Calculated properties

We ran PBEsol on HSE06 geometries on Al on Si's site next to Be on Si's site in 4H-SiC (P63mc) (4H polytype, charge -1, spin 1, on the hexagonal site of Si and the hexagonal site of Si, about C1 symmetry, nucleus: C with 3 Si at 1.86 to 1.88 Å and 1 Be at 1.90 Å, 3.2 Å from the atom with the most spin) (remark: the ground state is unsure) and found that its ¹³C Fermi contact term a is 18.3 MHz, its dipolar ¹³C hyperfine coupling constant T (A∥ = a<sub>iso</sub> + 2T) is 9.28 MHz and its atomic spin population (Voronoi partitioning) is 0.222 electrons.
We ran PBEsol on HSE06 geometries on Ti on C's site in C (Fd-3m) (charge +1, spin 1/2, about C1 symmetry, nucleus: C with 4 C at 1.52 to 1.55 Å, 3.86 Å from the atom with the most spin, the lower in isotropic coupling's size of 2 such) and found that its ¹³C Fermi contact term a is 7.76 MHz, its dipolar ¹³C hyperfine coupling constant T (A∥ = a<sub>iso</sub> + 2T) is 2.90 MHz and its atomic spin population (Voronoi partitioning) is 0.021 electrons.